Computed values

| Compound | Case | Theory | Remark | IR intensity per cell from the dynamic dipole normal to the surface [km/mol] |
|---|---|---|---|---|
| α-cristobalite SiO2(101) with 4.9 single silanols per nm² | band of the Si-O stretch of OH bonded to Si (mixed with the bend of OH bonded to Si; motion of the slab's own bonds; 5 modes per cell) at the reacting site before the step O-H* + Hf(MeCp)2Me(OMe) → O-Hf(MeCp)2(OMe)* + CH4, 1.6 nm² cell | rev-vdW-DF2 | not checked against measurements | 320 |